Calculated properties

| Formula | Symmetry | System | Method | Remark | Result |
|---|---|---|---|---|---|
| polar o-Hf0.5Zr0.5O2 co-doped with cation-site Al (6.25%) and anion-site Cl (3.12%) | - | stress-free, one quasi-random Hf15Zr15Al2O62Cl2 cell, single domain, axis 1 the long one and 3 along the polarization as counted from fluorite | DFT-r2SCAN | not checked against measurements; uncertain, as one strain is very soft | d33 -2.7 pm/V; d31 -10.8 pm/V; d32 -2.1 pm/V; d15 -10.3 pm/V; d24 4.6 pm/V |
| uncovered TiN(100) substrate | - | one impact of a neutral 25 eV H atom, incident along the normal, aimed at a point 0.1 Å from the highest Ti atom, on a line that passes 0.10 Å from Ti 0.2 Å below the top and 0.10 Å from N 2.2 Å below the top, slab at 0 K | r2SCAN molecular dynamics | the pseudopotentials make the closest collision's repulsion too high; one trajectory, not a mean; leaves out the loss to the electrons, which may be larger | H projectile depth at deepest penetration (from the topmost host atom, positive downward) -0.53 Å; nearest approach of the impinging particle to any nitrogen atom 2.03 Å; nearest approach of the impinging particle to any titanium atom 0.72 Å; maximum recoil energy Er,max of Ti slab atoms 1.60 eV; maximum recoil energy Er,max of N slab atoms 0.16 eV |
| hexagonal La2O3 | P-3m1 | Cu on La's site, charge -2, atom: O with 1 Cu at 1.85 Å and 3 La at 2.39 to 2.46 Å, 1.8 Å from the defect | r2SCAN ΔSCF | such values missed their lab check | ΔEB(O 1s) relative to the same site in the perfect lattice 0.22 eV; O 1s core-level binding energy shift relative to the average over O sites in the perfect crystal 0.35 eV; initial-state component of the oxygen 1s XPS chemical shift, referenced to the same crystallographic site in the defect-free host 0.22 eV; core-hole screening component of the oxygen 1s XPS chemical shift vs. the same crystallographic site in the defect-free crystal 0.00 eV |
| the reaction Ir(cod)(Cp)* → Ir(Cp)* + cod* on Ir(111) precovered with 5.6 CO per nm² | - | 1.61 nm² cell, cod: 1,5-cyclooctadiene | rev-vdW-DF2 | this method missed its lab check on clean surfaces' barriers; the barrier may be too high, as the path starts above the reactants' lowest state; DFT didn't follow the whole path | ETS − EIS, with the adsorbed reactant as initial state 1.94 eV; saddle-point energy with respect to the gaseous reactant 0.81 eV |
| rearranged form of amorphous Al2O3 with OH | - | recoil ejection of H2O from the surface, kick along the outward normal to the group H2O as a whole, which has 1 O-Al bond to the surface and whose O lies 1.98 Å below the highest atom, 1.11 nm² cell at 0 K | r2SCAN molecular dynamics | not checked against measurements; may be off, as the trajectory didn't conserve energy well; a learned potential made the glass | kinetic energy left in the outward centre-of-mass motion of H2O once free of the surface, estimated for a recoil of 1.923 eV 0.01 eV |
| wurtzite ZnO | P63mc | Te on O's site, net spin 0 μB at charge +6 and 1 μB at charge +5 | DD-r2SCAN | the same atoms are lower as another defect; it has rearranged away from the named sites; one charge is never the lowest (negative U); an unsure charge correction; one vibration describes it poorly; the carrier changes its orbital on the way; such barriers missed their lab check, and real ones can be far lower | classical h⁺ capture barrier (CCD curve crossing, q_initial = +5) 0.28 eV |
| bare rutile SnO2(110) | - | reaction Hf(NMe2)4 → Hf(NMe2)3* + NMe2* (dissociative adsorption), 1.29 nm² cell | HSE06-D3(BJ)//r2SCAN+rVV10 | not checked against measurements; its electronic state is in doubt; other bonds change too; sensitive to the slab's thickness | reaction energy relative to the separated reactants -5.22 eV |
| amorphous GaZnO_x (Ga/Zn = 5/1) | - | Ga atom (bonded to 4 O; 2.83 Å from the defect) at interstitial H (charge -1; as H on metal; nearest metals Ga at 1.6 Å, Ga at 2.6 Å, Ga at 2.7 Å, Ga at 2.8 Å and Zn at 2.9 Å) | LAK on r2SCAN geometries | such values missed their lab check; a learned potential made the glass; usually not the lowest form at this charge | NQCC C_Q for Ga-71 5.4 MHz |
| Hf0.5Zr0.5O2 in the polar orthorhombic Pca2_1 structure with N substituted on 1.56% and F on 1.56% of the anion sites | - | stress-free, one quasi-random Hf16Zr16O62NF cell, lowest unconstrained path found for polarization reversal in 32 formula units | HSE06 on r2SCAN+rVV10 geometries | - | computed energy gap (at the transition state) 5.2 eV |
| magnesium-doped InAlP2 (P-4m2) containing 6.8×10²⁰ cm⁻³ of substitutional Mg_In (6.25% of that sublattice) | - | ordered alloy, periodic array of neutral dopants, at the undoped r2SCAN lattice, no spin-orbit coupling | TASK on r2SCAN geometries | the same calculation in HSE06 missed its lab check; the band edge that is followed isn't the host's outermost in this method | computed ΔEg (undoped host, same hole density, jellium background) 0.032 eV |
| gaseous Cu(dmae)2 | - | name: bis(2-dimethylaminoethoxo)copper | ωB97X-D3(BJ) | - | ZPE 7.957 eV |
| amorphous InZnO_x (In/Zn = 5/1) | - | O atom (bonded to 3 In at 2.07 to 2.08 Å), defect-free, quenched sample 6 | r2SCAN with semicore states | such values missed their lab check; a learned potential made the glass | ¹⁷O quadrupolar coupling constant C_Q 5.61 MHz |
| supported Ta_3 cluster on a single layer of MoTe2 | - | lowest heaped or upright form | r2SCAN+rVV10 | - | smallest Ta-Ta separation within the cluster 2.50 Å; shortest interatomic distance to Te in the surface 2.65 Å; qB(cluster) 1.05 e; sum of the Hirshfeld spin moments of the cluster atoms 0.8 Bohr magnetons; cluster–substrate binding energy excluding the relaxation of the detached cluster (positive = bound) 3.32 eV |
| SiH2I2 on the (101) surface of α-cristobalite SiO2 carrying 4.9 F atoms per nm² | - | coverage 0.61 per nm², intact | HSE06-D3//r2SCAN+rVV10 | not checked against measurements | electronic adsorption energy ΔE_ads, exothermic negative -0.60 eV |
| amorphous GeSe | - | reaction Ge-Se + CH3OH → Ge-OCH3 + H-Se of one molecule with one Ge-Se bond, at one 2.58 Å bond picked as typical, with the attacked Ge bonded to 2 Se and 1 Ge, and the leaving Se to 3 Ge at angles of 92° and 93° to the bond | transition-state theory on r2SCAN+rVV10 | not checked against measurements; a learned potential made the glass; other bonds change too; includes a lasting rearrangement of the glass; no tunnelling or back reaction | log10 of the reaction rate per bond in s⁻¹ at 400 °C, in equilibrium with the gas at 1 bar -11.1; log10 of the reaction rate per bond in s⁻¹ at 900 °C, in equilibrium with the gas at 1 bar -4.9 |
| reaction Ru(dmbd)(CO)3* → Ru(CO)3* + dmbd* on Ru(10-15) precovered with 1.2 dmbd per nm² | - | 1.69 nm² cell, dmbd: 2,3-dimethylbutadiene | harmonic transition-state theory on rev-vdW-DF2 | this method missed its lab check on clean surfaces' barriers; an adsorbed state may be short-lived; may be too fast, as any rise to the separated fragments isn't counted | log10 of the rate constant of the forward reaction in s⁻¹ at 200 °C 8.9; log10 of the rate constant of the forward reaction in s⁻¹ at 300 °C 9.5; log10 of the rate constant of the forward reaction in s⁻¹ at 400 °C 9.9 |
| hydroxylated m-ZrO2(001) slab with 7.5 bridge-bonded OH per nm² of surface | - | N atom (in C8H26HfN4; bonded to H, 2 C and Hf) of reacted Hf(NMe2)4 (turned into C8H26HfN4 (with H2 from the slab, on O)), coverage 0.93 per nm² | HSE06 ΔSCF on r2SCAN+rVV10 geometries | not checked against measurements; other products may be lower | ΔEB(N 1s) vs. N bonded to 2 C and 1 Hf in Hf(NMe2)4(g) 2.39 eV |
| reaction H2* + Cl* → HCl* + H* on Ru/Si-terminated CsCl-type RuSi(110) precovered with 8.2 Cl per nm² | - | 0.97 nm² cell | RPBE//rev-vdW-DF2 | the layer rearranges into a higher form than its reference, and a lower one may exist; the surface itself rearranges; the layer has a lower arrangement that the search missed; the search may have missed a lower arrangement of the layer | Ea relative to separately adsorbed reactants 1.02 eV |
| single Na atom on freestanding monolayer 1H-MoSe2 with one Mo and its six coordinating Se atoms removed | - | - | rev-vdW-DF2 on r2SCAN+rVV10 geometries | the same calculation in r2SCAN+rVV10 missed its lab check; the empty opening is metastable | depth of the deepest binding site below the free-atom energy (positive if bound) 2.98 eV; ETS − E_free atom for penetration through the sheet -2.63 eV; ΔE at the most stable site, relative to an adatom on the defect-free sheet -2.11 eV; energy at the through-sheet saddle point with respect to an adatom on the defect-free sheet -1.76 eV |
| O interstitial near the Al2SiO5/GaN(0001) interface | - | 0.0 Å into the amorphous Al2SiO5 from interface 2, the N face, (000-1), of GaN against Al2SiO5, bonded to 1 Al + 3 Ga at charge +2, bonded to 1 Ga + 2 Si at charge -2 | DFT-HSE06 | one site in one model; a metastable level; its depth differs with its charge; this method missed its lab check | (+1/0) charge transition level above the VBM of GaN 0.22 eV; (+1/0) charge transition level below the CBM of GaN 2.99 eV; Fermi level above the amorphous Al2SiO5 VBM at which charge states +1 and 0 have equal formation energy 1.17 eV; E_CBM(a-Al2SiO5) − ε(+1/0) 4.54 eV |
| gas-phase dissociative ionization e⁻ + SiMe3(StBu) → SiMe2(StBu) + CH3⁺ + 2 e⁻ | - | - | CCSD(T)//ωB97X-D3(BJ) | not checked against measurements | thermodynamic energy threshold E_thr at 0 K 13.62 eV |
| gaseous PO(OH)2 | - | name: dihydroxooxophosphorus | binary-encounter-Bethe (BEB) theory on G0W0 levels//ωB97X-D3(BJ) | this method missed its lab check | σ_max (total electron-impact ionization) 8.24 Å² |
| splitting of surface-bound CHCHC into surface-bound CHC and CH on the Si-terminated (210) face of HfSi (b shortest, a longest) | - | - | rev-vdW-DF2 | not checked against measurements | surface reaction energy ΔE, each adsorbate in its own cell 0.70 eV |
| Pt2Al3 | #164 | freestanding 3.11-nm-thick (0001)-oriented thin film, 30 atomic layers, both faces Al-terminated and cut 0.97 Å above the next Pt layer, 300 K, current along [11-20], by projection on atomic spheres | DFT-r2SCAN | - | surface-state fraction GSS/G of the ballistic conductance (states over 75% localised within 5 Å of the surface) 0.0 % |